{"formula": "W", "sg": "Im-3m", "case": "jump of one solute Sb atom into a neighboring W vacancy, 2.74 Å jump with fractional vector 0.5, 0.5, 0.5", "xc": "PBEsol + a wind-force scattering model", "remark": "the same calculation in r2SCAN missed its lab check; its sign is often wrong in transition metals", "electron-wind coefficient K = Z*_wind ρ for current along the jump (negative for a push along the electron flow) [μΩ·cm]": 61}
{"formula": "orthorhombic iridium silicide IrSi", "sg": "Pnma", "case": "jump of one host Si atom into a neighboring Si vacancy, migration path of 3.27 Å, initial-to-final site vector (0, -1, 0) in crystal coordinates", "xc": "RPBE + a wind-force scattering model", "remark": "the same calculation in r2SCAN missed its lab check; the crystal distorts easily, so it may depend on the cell; may depend on the cell's size; its sign is often wrong in transition metals; the jump passes through an intermediate minimum", "electron-wind coefficient K = Z*_wind ρ for current along the jump (negative for a push along the electron flow) [μΩ·cm]": 474}
{"formula": "Pd2Si", "sg": "P-62m", "case": "jump of one host Pd atom into a neighboring Pd vacancy, 2.82 Å jump with fractional vector -0.34, 0, 0.5, from the 3f Pd site to the 3g Pd site", "xc": "PBEsol + a wind-force scattering model", "remark": "the same calculation in r2SCAN missed its lab check; the crystal distorts easily, so it may depend on the cell; its sign is often wrong in transition metals", "electron-wind coefficient K = Z*_wind ρ for current along the jump (negative for a push along the electron flow) [μΩ·cm]": -208}
{"formula": "tetragonal Al-Ta compound Al3Ta", "sg": "I4/mmm", "case": "jump of one host Al atom into a neighboring Al vacancy, 2.71 Å hop from the Al 4d site to a symmetry-equivalent site, Δr = (-0.5, -0.5, 0) in fractional coordinates, D022 phase", "xc": "r²SCAN + a wind-force scattering model", "remark": "this method missed its lab check; may be far off, as the crystal has few carriers; its sign is often wrong in transition metals", "electron-wind coefficient K = Z*_wind ρ for current along the jump (negative for a push along the electron flow) [μΩ·cm]": -83}
{"formula": "cubic Cu", "sg": "Fm-3m", "case": "jump of one solute Si atom into a neighboring Cu vacancy, migration path of 2.53 Å, initial-to-final site vector (0, 0.5, 0.5) in crystal coordinates", "xc": "r²SCAN + a wind-force scattering model", "remark": "this method missed its lab check", "electron-wind coefficient K = Z*_wind ρ for current along the jump (negative for a push along the electron flow) [μΩ·cm]": -321}
{"formula": "tetragonal Al-Ti compound Al3Ti", "sg": "I4/mmm", "case": "jump of one host Al atom into a neighboring Al vacancy, initial site Al 2b, final site Al 4d, hop distance 2.87 Å, jump vector [0, -0.5, -0.25] in crystal coordinates, Strukturbericht D0_22", "xc": "RPBE + a wind-force scattering model", "remark": "the same calculation in r2SCAN missed its lab check; the scattering model may not suit this case; its sign is often wrong in transition metals", "electron-wind coefficient K = Z*_wind ρ for current along the jump (negative for a push along the electron flow) [μΩ·cm]": -267}
{"formula": "hexagonal Ru", "sg": "P63/mmc", "case": "jump of one solute W atom into a neighboring Ru vacancy, migration path of 2.7 Å, initial-to-final site vector (1, 1, 0) in crystal coordinates", "xc": "RPBE + a wind-force scattering model", "remark": "the same calculation in r2SCAN missed its lab check; its sign is often wrong in transition metals", "electron-wind coefficient K = Z*_wind ρ for current along the jump (negative for a push along the electron flow) [μΩ·cm]": 152}
{"formula": "orthorhombic zirconium silicide ZrSi", "sg": "Cmcm", "case": "jump of one host Si atom into a neighboring Si vacancy, migration path of 3.77 Å, initial-to-final site vector (-1, 0, 0) in crystal coordinates", "xc": "LAK + a wind-force scattering model", "remark": "the same calculation in r2SCAN missed its lab check; its sign is often wrong in transition metals", "electron-wind coefficient K = Z*_wind ρ for current along the jump (negative for a push along the electron flow) [μΩ·cm]": 62}
{"formula": "tetragonal tungsten silicide W5Si3", "sg": "I4/mcm", "case": "jump of one host Si atom into a neighboring Si vacancy, 2.47 Å hop between equivalent Si 4a sites, jump vector (0, 0, -0.5) in fractional coordinates", "xc": "PBEsol + a wind-force scattering model", "remark": "the same calculation in r2SCAN missed its lab check; its sign is often wrong in transition metals", "electron-wind coefficient K = Z*_wind ρ for current along the jump (negative for a push along the electron flow) [μΩ·cm]": 25}
{"formula": "cubic Ag", "sg": "Fm-3m", "case": "jump of one solute Ga atom into a neighboring Ag vacancy, migration path of 2.9 Å, initial-to-final site vector (0, 0.5, 0.5) in crystal coordinates", "xc": "r²SCAN + a wind-force scattering model", "remark": "this method missed its lab check", "electron-wind coefficient K = Z*_wind ρ for current along the jump (negative for a push along the electron flow) [μΩ·cm]": -349}
{"formula": "cubic Nb", "sg": "Im-3m", "case": "jump of one solute Si atom into a neighboring Nb vacancy, migration path of 2.86 Å, initial-to-final site vector (0.5, 0.5, 0.5) in crystal coordinates", "xc": "PBEsol + a wind-force scattering model", "remark": "the same calculation in r2SCAN missed its lab check; its sign is often wrong in transition metals", "electron-wind coefficient K = Z*_wind ρ for current along the jump (negative for a push along the electron flow) [μΩ·cm]": 70}
{"formula": "monoclinic Al-Mo compound Al8Mo3", "sg": "C2/m", "case": "jump of one host Al atom into a neighboring Al vacancy, Al(4i) → equivalent Al site, each with nearest neighbor Al at 2.65 Å, jump distance 2.65 Å, fractional displacement (-0.04, -0.5, 0.18), cell angle β = 101°", "xc": "RPBE + a wind-force scattering model", "remark": "the same calculation in r2SCAN missed its lab check; the scattering model may not suit this case; may be far off, as the crystal has few carriers; the calculated sign isn't robust; its sign is often wrong in transition metals", "electron-wind coefficient K = Z*_wind ρ for current along the jump (negative for a push along the electron flow) [μΩ·cm]": -413}